Computed values

MoWSe4, 2D sheet by r2SCAN -> conduction band minimum below the vacuum level 3.9 eV
Pt2GeSi [#123], with the lattice vectors of Ru2GeSi by PBE (remark: without LO-TO splitting) -> ω_max(Γ) 272 cm^-1
In4Se3S [P3m1] by PBEsol+D3(BJ) -> average volume per atom 27 A^3/atom
Ni5Pt4Fe2Mn [#47], +2% [100] uniaxial strain, lateral dimensions fixed by PBEsol -> density of electronic states g(E) within roughly 0.4 eV on either side of the Fermi level 0.882 states/eV per atom, spin polarisation near the Fermi level -33.29 %, largest atomic spin magnetic moment 3.448 μB, energy difference ΔE with respect to the unstrained lattice 4.715 meV atom⁻¹, applied uniaxial stress (σ > 0 for tension) 6.048 GPa